DFT results

According to r2SCAN meta-GGA, Ca2Ir2Sn (Immm) has a calcium 3d density of states at the Fermi energy per eV per calcium atom of 0.20, an iridium 5d density of states at the Fermi energy per eV per iridium atom of 0.41, a tin 5s density of states at the Fermi energy per eV per tin atom of 0.022 and a tin 5p density of states at the Fermi energy per eV per tin atom of 0.50. According to r2SCAN meta-GGA, Ba2YF7 (C2/c) has a V_zz at the Ba nucleus of -8.43 ×10²¹ V/m², a Ba quadrupolar asymmetry parameter η_Q of 0.84, a magnitude of the Ba quadrupole coupling constant of 48.1 MHz, a highest ν_NQR(Ba) of 26.8 MHz, a V_zz at the Y nucleus of -4.54 ×10²¹ V/m² and an Y quadrupolar asymmetry parameter η_Q of 0.58. According to r2SCAN meta-GGA, Ti2VGaC (P4/mmm) has a Re ε_r at 633 nm wavelength of 8.8 and a dielectric loss factor ε″ at 633 nm wavelength of 18. According to r2SCAN meta-GGA, AgIn2Ga2 (P4/mbm) has a number of 4s electrons per gallium atom in filled states of 1.2, an occupied Ga 4s band center relative to the Fermi level of -5.94 eV, a number of 4p electrons per gallium atom in filled states of 2.1 and an occupied Ga 4p band center relative to the Fermi level of -3.64 eV.